DFT results

crystal & symmetry & theory & lowest q = 0 optical phonon frequency ν_opt (minus sign if imaginary) [cm-1] \\
\hline
SrFe₂Se₄ & I4/m & SevenNet-0 (machine-learned potential) & -48.15 \\
Ba₆MgAg & I4/mmm & DFT (PBEsol) & 33.03 \\